Calculated properties

r2SCAN-D4//ωB97X-D3(BJ) run on gas-phase dissociation Ta(O)Me3 → TaMe3 + O (remark: not checked against measurements; a ground state's spin is unsure) finished: dissociation energy at 0 K = 8.75 eV
transition-state theory on r2SCAN+rVV10 run on a-Al₂O₃ (7.2 OH/nm²), tricarbonyl(trimethylenemethane)ruthenium adsorbed on a full inhibitor layer of (dimethylamino)trimethylsilane (bound by SiMe3(NMe2) + H* → SiC3H9* + C2H7N; 2.7 per nm²), less one molecule per cell,, 1.11 nm² cell (remark: not checked against measurements; one patch of a glass that a learned potential made; the slab has a lower form; with estimated vibrations) finished: Arrhenius desorption activation energy of the intact molecule at 250 °C = 0.63 eV, base-10 logarithm of the Arrhenius A factor for non-dissociative desorption in s⁻¹ at 250 °C = 17.6, base-10 logarithm of the rate constant for desorption of the intact molecule in s⁻¹ at 150 °C = 10.0, base-10 logarithm of the rate constant for desorption of the intact molecule in s⁻¹ at 250 °C = 11.5, base-10 logarithm of the rate constant for desorption of the intact molecule in s⁻¹ at 350 °C = 12.5
B2GP-PLYP-D3(BJ)//ωB97X-D3(BJ) run on gas-phase dissociative electron attachment e⁻ + 1,3-C4H6 → CH2CHCHCH + H⁻, parent molecule: 1,3-butadiene (remark: not checked against measurements) finished: reaction threshold energy from thermochemistry at 0 K = 4.23 eV
r2SCAN + one-dimensional multiphonon theory with HSE06 coupling run on monoclinic HfO2 (P21/c), F on O's site next to interstitial H, on the O site with 3 Hf neighbours at a mean 2.08 Å, net spin 0 μB at charge +2 and 1 μB at charge +1 (remark: one charge is never the lowest (negative U); the pair isn't bound at some charges; from an extrapolated curve; near or past the s-wave limit, so it only shows fast capture; such values missed their lab check badly, and real capture can be far faster) finished: electron capture cross-section σn at room temperature via direct multiphonon emission, defect charge q = +2 before capture = 1.8e-13 cm²
DD-RSH-CAM run on ordered Ge₀.₂₅Si₀.₇₅ (#115), Y substituting for Ge, an ordered alloy (remark: this charge state isn't settled) finished: closest yttrium–silicon distance, charge state +1 = 2.70 angstrom, off-centre displacement of the Y atom at charge +1 = 0.95 angstrom
HSE06 on r2SCAN geometries run on amorphous multicomponent oxide with In, Ga and Zn cations in a mole ratio of 2:1:1, O atom (bonded to 1 In and 2 Ga; 3.35 Å from the defect) at an O vacancy (charge +2; the missing O was bonded to 1 In, 1 Ga and 2 Zn; nearest metals Zn at 1.9 Å, Ga at 2.0 Å, In at 2.0 Å, Zn at 2.7 Å and Zn at 3.7 Å) (remark: such values missed their lab check; a learned potential made the glass; includes a lasting rearrangement of the glass) finished: nuclear quadrupole coupling constant C_Q of ¹⁷O = 5.18 MHz
r2SCAN with a full core hole run on amorphous InGaZnO4, O atom (of a hydroxyl; neighbours Ga at 1.98 Å (which has 5 O), In at 2.20 Å (6 O), Zn at 2.30 Å (5 O); H at 0.969 Å; 0.97 Å from the defect) at interstitial H (charge +1; as a hydroxyl; nearest metals Zn at 2.5 Å, Ga at 2.5 Å, In at 2.6 Å, Zn at 2.6 Å and In at 2.9 Å), 1 eV broadening, energy scale calibrated to ZnO's measured peak (remark: such values missed their lab check; a learned potential made the glass; includes a lasting rearrangement of the glass) finished: O K-edge onset energy (σ = 0.25 Mb) = 533.48 eV, O K-edge XAS centroid (528–548 eV) = 539.37 eV, photon energy of the 1st of 2 absorption maxima at the oxygen K edge = 536.2 eV, energy of the 2nd of 2 peaks in the O K-edge XANES = 539.2 eV
DFT (r2SCAN) run on interstitial O at the coincidence interface of RuAl(110) with Ti(0001), one solute atom per 1.26 nm², matched at 10:18 surface cells, rotated by 5.3°, Ti strained by -2.2% and -4.2% (remark: this method missed its lab check; an idealized interface, with no sites tried inside the Ti; a lower, rearranged form isn't counted; the conductor would break within itself first) finished: Rice-Wang strengthening energy per solute atom (positive = strengthening, negative = embrittling), solute remaining on the Ti surface = -1.44 eV, Δ(2γ_int), solute on the Ti fracture surface = -0.18 J/m2
BEEF-vdW on rescaled rev-vdW-DF2 geometries run on I in place of one Ir atom 4.4 Å below the Ir(111) surface (remark: the same calculation in rev-vdW-DF2 missed its lab check on pure metals) finished: I-for-Ir substitutional energy with μ(I) = E(HI, gas) − ½E(H₂, gas) and μ(Ir) = E(solid Ir) per atom = 4.39 eV
a mean-field microkinetic model on rev-vdW-DF2 (worse than guessing on published processes) run on Co thermal ALD on Co(0001) with Co(CO)₃(NO) as the precursor and HCHO as the co-reactant, doses: 10 Pa for 2 s then 100 Pa for 10 s, with 5 s purges (remark: this model missed its lab check; may miss an oxide, with no Hubbard U; the model has no sink for the precursor's carbon, so any that stays limits growth; saturation is unsure, as dense layers rebuild the surface; self-limited growth, with solid C favoured; not yet steady) finished: net Co growth per cycle at 200 °C = 0.94 atoms/nm²
DFT (r2SCAN) run on amorphous In-Ga-Zn oxide (In:Ga:Zn = 4:2:3), In atom (bonded to 5 O; 3.63 Å from the defect) at interstitial H (charge +1; as a hydroxyl; nearest metals Zn at 2.4 Å, Zn at 2.5 Å, Zn at 2.6 Å, In at 2.8 Å and In at 3.6 Å) (remark: not checked against measurements; a learned potential made the glass; includes a lasting rearrangement of the glass; without the cell's charged background, about 0.2 eV higher per unit of positive charge; with the core hole its sign may differ) finished: initial-state chemical shift of the In 1s binding energy from its mean in the defect-free film = 0.23 eV, initial-state In 1s core-level binding energy shift relative to the same atom in the defect-free structure = 0.01 eV
transition-state theory on rev-vdW-DF2//r2SCAN+rVV10 run on a-SiO₂ (4.1 OH/nm²), reaction O-H* + EtI → O-C2H5* + HI (EtI = iodoethane), 1.45 nm² cell, gas at 10 Pa (remark: not checked against measurements; one patch of a glass that a learned potential made; the slab has a lower form) finished: Ea,des of the gaseous product at 250 °C (Arrhenius) = 0.43 eV, base-10 logarithm of the product desorption rate constant in s⁻¹ at 250 °C = 11.2
LAK + Boltzmann transport with a constant mean free path run on CsCl-type LiAg, r2SCAN structure (remark: the same calculation in r2SCAN missed its lab check) finished: ordinary Hall effect (OHE) coefficient at 295 K (weak field, negative for electrons) = -1.20 ×10⁻¹⁰ m³/C
DFT-PBEsol run on Ge(100)-(2×1), with one H on each dimer atom, band of the bend of GeH bonded to three Ge (4 modes per cell) at the reacting site after the step Ge-H* + MoO2Cl2 → Ge-MoO2Cl* + HCl, 1.3 nm² cell (remark: not checked against measurements; the product may have lower forms; rough, from few k-points) finished: absolute IR intensity A per cell (E ∥ surface, both directions summed) = 2100 km/mol
hybrid DFT (HSE06) run on O vacancy with 2 N in place of 2 O beside it near the interface of amorphous HfO₂ on amorphous In₃GaZn₂O₈, 0.5 Å into the amorphous In3GaZn2O8 from interface 1 (remark: one site in one model; this method missed its lab check) finished: isotropic part of the 14N hyperfine tensor at the atom with the largest spin, charge state +1 = 25.7 MHz
optB88-vdW//rev-vdW-DF2 run on Me-amd adsorbed on Ru(10-15), Me-amd: N,N'-dimethylacetamidinate (remark: the same calculation in rev-vdW-DF2 missed its lab check) finished: reaction energy to form it from the gases CH₄, NH₃ and H₂ = 1.81 eV
scalar-relativistic r2SCAN run on isolated neutral He–Te atom pair, lowest electronic state found, spin-unrestricted finished: 2M_S at R = 0.1 Å = 0.00, 2M_S at R = 0.125 Å = 0.00, 2M_S at R = 0.15 Å = 0.00, 2M_S at R = 0.2 Å = 0.00, 2M_S at R = 0.25 Å = 0.00, 2M_S at R = 0.3 Å = 0.00
ωB97M-V//ωB97X-D3(BJ) run on gaseous TiCl4(CO), name: carbonyltetrachlorotitanium finished: change in cation energy upon geometry optimization from the neutral structure = -1.04 eV, E(anion, optimized) − E(anion, neutral geometry) = -0.60 eV
HSE06 on r2SCAN+rVV10 geometries run on isolated slab with 8 metal-atom layers built from bulk ferroelectric Pca21 ZrO₂ in the (101) orientation, polar axis c, with 2 × (F⁻ added on the positive face and O replaced by F on the negative face) per 37 Å² cell (remark: this method missed its lab check; the k-mesh can miss a band edge) finished: bulk-referenced ionization potential of the positively polarized surface = 8.37 eV, IP (bulk VBM, P⁻ surface) = 6.49 eV
ωB97M-V//PBE0-D3(BJ) run on gas-phase reaction Ni(C2H4)(CO)3 → Ni(CO)3 + C2H4 (remark: this method missed its lab check) finished: bond dissociation enthalpy (BDE) at 298 K = 62.3 kJ/mol, ΔrG (298 K, 1 bar) = 19 kJ/mol, ΔrG (500 K, 1 bar) = -12 kJ/mol, ΔrG (700 K, 1 bar) = -42 kJ/mol
r2SCAN + Boltzmann transport with a constant mean free path run on NiAs-type PtSb (P63/mmc), r2SCAN structure (remark: not checked against measurements) finished: transverse Lorentz-force magnetoresistance Δρ/ρ (mean over three axes, B × MFP = 100 T nm) = 1.7 %, transverse Lorentz-force magnetoresistance Δρ/ρ (mean over three axes, B × MFP = 1000 T nm) = 38 %, orbital LMR at B × MFP = 100 T nm (mean of three axes) = 0.64 %, orbital LMR at B × MFP = 1000 T nm (mean of three axes) = 14 %
transition-state theory on optB88-vdW//r2SCAN+rVV10 run on clean W(110), reaction C3H9Si* + H2O → C3H10OSi + H* at a full inhibitor layer of chlorotrimethylsilane (bound by SiMe3Cl → SiC3H9* + Cl*; 2.0 per nm²), 1.48 nm² cell, gas at 10 Pa (remark: r2SCAN+rVV10 missed its lab check on layers' densities and losses; a higher saddle may lie on the way; with estimated vibrations) finished: log10 of the reverse rate constant in s⁻¹ at 250 °C = -2.5, log10 of the reactive sticking probability at 250 °C = -4.6
DFT-PBEsol run on Hf₀.₅Zr₀.₅O₂ in the tetragonal P42/nmc structure with Ta replacing 3.12% of the cations and N replacing 1.56% of the anions, stress-free, one quasi-random Zr16Hf15TaO63N cell (remark: not checked against measurements) finished: orientationally averaged ε∞ = 5.47
DFT (r2SCAN) run on amorphous oxide of In and Ga in the atomic ratio 1:1, Ga atom (bonded to 4 O; 3.05 Å from the defect) at an O vacancy (charge +2; the missing O was bonded to 2 In and 1 Ga; nearest metals In at 2.1 Å, In at 2.7 Å, Ga at 3.0 Å, Ga at 3.1 Å and Ga at 3.2 Å) (remark: not checked against measurements; a learned potential made the glass; includes a lasting rearrangement of the glass; without the cell's charged background, about 0.2 eV higher per unit of positive charge; with the core hole its sign may differ) finished: initial-state chemical shift of the Ga 1s binding energy from its mean in the defect-free film = 0.17 eV, initial-state Ga 1s core-level binding energy shift relative to the same atom in the defect-free structure = 0.06 eV